Calculated properties

Q: What does LDA give for TaSi5C6 (P-4m2)?
A: The DOS within ~0.4 eV of E$_F$ is 0.204 states/eV per atom.